DFT results

Formula & Symmetry & Functional & Result \\
\hline
rhombohedral HfSm3K3S8 & R-3m & r²SCAN+rVV10 & electron mass (in the ab plane) 0.47 m_e; electron mass (along c) 1.7 m_e \\
monoclinic CrSrNaF6 & P21/c & r²SCAN+U & electron mass (at 16° from a) 4.3 m_e; electron mass (at 16° from the normal to the ab plane) 13 m_e; electron mass (along b) 27 m_e \\
monoclinic TlInSe2O8 & C2/m & r²SCAN & electron mass (along b) 0.41 m_e; electron mass (at 13° from [10−1]) 0.56 m_e; electron mass (at 12° from [101]) 0.71 m_e \\
PrCdSbO & P4/nmm & r²SCAN & electron mass (in the ab plane) 1.1 m_e; electron mass (along c) 1.4 m_e \\
RbPb2IO6 & P21/c & r²SCAN & electron mass (along b) 0.62 m_e; electron mass (at 2° from the normal to the ab plane) 0.98 m_e; electron mass (at 2° from a) 4.6 m_e \\
α-HC(NH2)2SnI3 & Amm2 & r²SCAN & electron mass (along a) 0.11 m_e; electron mass (along c) 0.82 m_e; electron mass (along b) 0.88 m_e \\
monoclinic CaSiF6·2H2O & P21/c & r²SCAN & electron mass (at 10° from the normal to the ab plane) 0.57 m_e; electron mass (at 10° from a) 0.59 m_e; electron mass (along b) 0.61 m_e \\
monoclinic Pd3NbMg2Sb3 & Cc & r²SCAN & electron mass (at 10° from [101]) 0.89 m_e; electron mass (along b) 1.4 m_e; electron mass (at 10° from [10−1]) 1.9 m_e \\